Calculations on the (100) surface plane of orthorhombic RbAu₂AsS₄ (#23) (9.3 Å film) with GAM yield a surface energy per unit area of 0.2 J/m2. Calculations on the (100) surface plane of tetragonal BaPd₂Ag₄ (#139) (3.5 Å film) with PBEsol yield a surface energy per unit area of 1.2 J/m2.